Simulation summary

W(100) with a single W adatom was studied in r2SCAN+rVV10 (remark: probably depends on the cell's size; the slab's magnetism may be an artefact), where its shortest interatomic distance to W at the equilibrium adsorption site (lowest in energy) equals 2.55 Å, its vertical distance above the outermost atom of the clean surface, at the minimum-energy site equals 1.42 Å, its Bader charge at the most stable site equals -0.41 e and its absolute value of the Hirshfeld-projected spin moment on the adatom, most stable site equals 0.01 μ_B.